DFT results

When C on Si's site near the interface of SiO2 on 4H-SiC(1-100) (0.3 Å into the 4H-SiC from interface 2, at a site bonded to 3 C + 1 O) is calculated with HISS (remark: one site in one model; includes a wider rearrangement of the stack; the same calculation in HSE06 missed its lab check), the position of the +2/0 charge transition level relative to the valence-band maximum of 4H-SiC is 0.90 eV. When a Si vacancy near the interface of Al2O3 on 4H-SiC(0001) (1.4 Å into the 4H-SiC from interface 2, the C face, (000-1), of 4H-SiC against Al2O3, at a site bonded to 4 C) is calculated with HISS (remark: one site in one model; the defect moves or rebonds away from this site; includes a wider rearrangement of the stack; not converged with the cell's size; the same calculation in HSE06 missed its lab check), the position of the +2/0 charge transition level relative to the valence-band maximum of 4H-SiC is 3.21 eV.